LAK on r2SCAN geometries predicts that an O atom (bonded to 2 In and 1 Zn; to 2 In and 2 Zn without the defect; 3.19 Å from the defect) at an O vacancy (charge +2; the missing O was bonded to 1 In, 1 Ga and 1 Zn; nearest metals Ga at 2.2 Å, In at 2.3 Å, Zn at 2.3 Å, Zn at 2.7 Å and Zn at 3.2 Å) in a-InGaZnO4 (cooling rate 3 K/ps) (remark: such values missed their lab check; a learned potential made the glass) has an electric quadrupole coupling constant C_Q of the O-17 nucleus of 3.98 MHz.